Computed values

compound & system & method & remark & result \\
\hline
bare Si(100), with buckled dimers (p(2×2)) & surface Si atom (bonded to 3 Si, and to Cl of the adsorbate; 0.3 Å below the adsorbate-free surface's top heavy atom) beside the adsorbed product of the step SiMe3Cl → SiMe3* + Cl*, coverage 0.85 per nm² & r²SCAN+rVV10 & the product may have lower forms & shortest Si-Si bond distance 2.36 Å; d_max(Si–Si) 2.41 Å; bond length between surface Si and adsorbate Cl 2.09 Å \\
clean (001) face of TiSi2 in the C54 structure & surface Si atom (bonded to 3 Si and 4 Ti, and to O of the adsorbate; level with the adsorbate-free surface's top heavy atom) beside intact adsorbed HCOOH, at a coverage of 0.64/nm² & r²SCAN+rVV10 & the thin slab distorts; the surface is metastable, as it has a lower form & shortest Si-Si bond distance 2.51 Å; d_max(Si–Si) 2.61 Å; smallest bond length d(Si–Ti) 2.58 Å; max. Si-Ti bond distance 2.98 Å; bond length between surface Si and adsorbate O 1.84 Å \\
Si0.5Ge0.5(100)-(2×1):H with one H per dimer atom & surface Si atom (bonded to 2 Si and Ge, and to O of the adsorbate; 1.0 Å below the adsorbate-free surface's top heavy atom) beside reacted MoO2Cl2 (split into Cl2HMoO (with H from the slab, on Ge) and O (on Si)), at a coverage of 0.82/nm² & r²SCAN+rVV10 & one random arrangement of the alloy; other products may be lower & shortest Si-Si bond distance 2.32 Å; d_max(Si–Si) 2.35 Å; bond distance R(Si–Ge) 2.37 Å; bond length between surface Si and adsorbate O 1.63 Å \\